{"formula": "fluorinated anatase TiO2(101) carrying 10.3 F/nm²", "case": "ligand transfer F* + AlCl(CH3)2 → CH3* + AlFCl(CH3), which hands CH3 to a top Ti atom (originally bonded to 4 O and 2 F), simulation cell with a 1.16 nm² cross-section parallel to the surface", "xc": "r2SCAN+rVV10", "new C–Ti bond length in the product [angstrom]": 2.05}